DFT results

At the PBEsol level, the (010) ordered Zr<sub>0.5</sub>Ti<sub>0.5</sub>Si surface in Pmn2<sub>1</sub>, no. 31 (20.1 Å thick) shows a work function of 2.66 eV.
At the PBEsol level, Ag substituting for Mg in MgY2C2 in P-6m2 (1 in 7) shows a lattice constant a of 3.722 Å, a lattice constant c of 7.430 Å, a mean distance from the doped site to its 3 nearest neighbours of 2.164 Å and a change in volume per atom of -0.305 %.
At the PBEsol level, a neutral Te vacancy in Zn2SeTe in P-4m2 (32-atom cell, from the pure elements) shows a formation energy of 2.84 eV.
At the PBE level, RbAlHf2SO5 in Pmmm (remark: doubtful: the cell and its end members may not have kept one structure) shows an energy of mixing from RbAlHf2O6 and RbAlHf2S6 in the P4/mmm structure of 138.0 meV/atom.
At the SCAN level, the (10-10) surface of wurtzite AlAs in P63mc (13.9 Å film) shows an ionization energy of 5.59 eV. Experiment gives AlAs (F-43m) an ionisation energy of 6 eV.
According to PBE, the (100) Pt<sub>5</sub>PdSi<sub>3</sub> surface in C2, no. 5 (18.4 Å thick) has a surface energy of 1.34 J/m2.
At the PBEsol level, Co<sub>6</sub>NiPdSi<sub>8</sub> in R3, no. 146 shows a volume of 11.0 Å³/atom.
According to optB88-vdW, the (110) PtAu surface in P4/mmm, no. 123 (12.1 Å thick) has a work function of 5.82 eV.
According to PBEsol, PtNiGeSi in Pmc2<sub>1</sub>, no. 26 (remark: without LO-TO splitting) has a highest zone-center phonon frequency of 394 cm-1.
According to PBEsol, the (100) surface of V2RuCoGe2 in Pmn21 (5.7 Å film) has a density of states within about 0.2 eV of the Fermi level of 1.066 states/eV per atom.
According to PBE+D3(BJ), a 2D slab of ordered W<sub>0.5</sub>Mo<sub>0.5</sub>S<sub>1.5</sub>Se<sub>0.5</sub> in Cm, no. 8 (2L) (remark: doubtful) has an ionization energy of 5.63 eV.
At the LDA level, a sheet of WSSe in P-3m1 (4 layers) shows an ionization energy of 4.67 eV.